First-principles data

Calculations on a metal with a share of the trapped electrons at an O vacancy holding one H (charge -1; with two electrons trapped on metals) in a-InGaZnO (In:Ga:Zn = 2:3:1) with HSE06 ΔSCF on r²SCAN geometries (remark: not checked against measurements; a learned potential made the glass; without the cell's charged background, about 0.2 eV higher per unit of positive charge; some sites may ionize in a larger cell; some sites aren't minima in HSE06; some sites include a lasting rearrangement of the glass; most sites are probably less stable than at charge +1) yield a core-level Ga 2p binding-energy shift (relative to its element's mean in the defect-free film, mean over 24 sites where that is Ga) of -0.60 eV, a core-level Ga 2p binding-energy shift (relative to its element's mean in the defect-free film, lowest of 24 sites where that is Ga) of -1.07 eV, a core-level Ga 2p binding-energy shift (relative to its element's mean in the defect-free film, highest of 24 sites where that is Ga) of 0.00 eV, a core-level In 3d binding-energy shift (relative to its element's mean in the defect-free film, mean over 26 sites where that is In) of -0.47 eV, a core-level In 3d binding-energy shift (relative to its element's mean in the defect-free film, lowest of 26 sites where that is In) of -0.80 eV and a core-level In 3d binding-energy shift (relative to its element's mean in the defect-free film, highest of 26 sites where that is In) of 0.22 eV.
Calculations on the etch step (*P)2(*PF)InF → the surface without it + InF(g) (InF leaving; once the site has reacted with 1 F2) on InP(110) at zero adsorbate coverage (1.47 nm² cell) with r²SCAN+rVV10 (remark: not checked against measurements; the products lie above the transition state; the saddle covers only part of the step) yield an activation barrier of 2.36 eV and an overall barrier (largest rise from any state to a later one, desorption included) of 2.78 eV.
With LC-ωPBE-D3(BJ)/SMD//B3LYP-D4, we obtain for the wet-etch reaction in which aqueous OH⁻ breaks the Si-Si bond of silicon modeled as a Si(SiH<sub>3</sub>)F<sub>2</sub>-SiH<sub>3</sub> cluster (4 further explicit waters, etchant at 1 mol/L, associative path) (remark: this method missed its lab check) a Gibbs energy barrier at 25 °C (largest rise from the reactants or any minimum reached first) of 58.9 kJ/mol and a log10 of the Eyring rate per bond in s⁻¹ (25 °C, 1 mol/L of etchant) of 2.5.
Calculations on an O atom (in HO2; bonded to H and O) of the adsorbed product of the step OH* + H2O2 → OOH* + H2O on hydroxylated β-Ga2O3(010), with 5.8 terminal OH and 5.8 bridging OH per nm² (coverage 0.73 per nm²) with r²SCAN ΔSCF on r²SCAN+rVV10 geometries (remark: not checked against measurements; the product may have lower forms) yield an initial-state part of the O 1s shift (relative to O bonded to H and O in gaseous H2O2) of 0.06 eV.
Calculations on an O atom (bonded to 2 In, 1 Ga and 1 Zn; 2.90 Å from the defect) at interstitial H (charge +1; as a hydroxyl; nearest metals In at 2.5 Å, Zn at 2.5 Å, Zn at 2.8 Å, In at 2.9 Å and In at 3.0 Å) in a-InGaZnO (In:Ga:Zn = 3:2:1) with LAK on r²SCAN geometries (remark: such values missed their lab check; a learned potential made the glass) yield a quadrupole coupling C_Q of ¹⁷O of -2.04 MHz.
With harmonic transition-state theory on rev-vdW-DF2, we obtain for MoOCl<sub>4</sub>* dissociation into MoCl<sub>4</sub>* and O* on Si-terminated Mo<sub>3</sub>Si(110) with 17.7 preadsorbed Mo atoms per nm² (1.35 nm² cell) (remark: this method missed its lab check on clean surfaces' barriers; the saddle has no imaginary mode on a rigid slab; may be too fast, as any rise to the separated fragments isn't counted; a reactant or product has no intact minimum) a log10 of the reaction probability per collision from the gas (300 °C) of 0.0.
With PBE0-D3(BJ) on r²SCAN+rVV10 geometries, we obtain for the reaction Ge-Se + HCl → Ge-Cl + H-Se of one molecule with one Ge-Se bond in glassy GeSe (at one 2.48 Å bond picked for a low product, with the attacked Ge bonded to 2 Se and 2 Ge, and the leaving Se to 2 Ge at an angle of 86° to the bond) (remark: the same calculation in r2SCAN+rVV10 missed its lab check on reaction energies; a learned potential made the glass; other bonds change too; the molecule splits at another bond first) a reaction energy (from the free gas and the empty glass, negative if favourable) of -0.22 eV.
With HSE06-D3(BJ)//r²SCAN+rVV10, we obtain for the reaction B-O-H* + SiCl4 → B-O-SiCl3* + HCl (next cycle's ligand exchange; following O-H* + BCl3 → O-BCl2* + HCl and then O-BCl2* + H2O → O-BCl(OH)* + HCl and then O-BCl(OH)* + H2O → O-B(OH)2* + HCl; the grafted B is bonded to one O of the surface) on α-cristobalite SiO<sub>2</sub>(101) surface with 4.9 single silanol groups/nm² (1.63 nm² cell) (remark: not checked against measurements) an adsorption energy before reaction (negative if bound) of -0.52 eV, a reaction energy (from the separated reactants to the separated products) of -0.12 eV, a reaction energy (from the separated reactants to the separated products, at the best site found) of -0.28 eV, a reaction energy (from the separated reactants to the adsorbed products, before desorption) of -0.56 eV and a desorption energy of the gaseous product of 0.44 eV.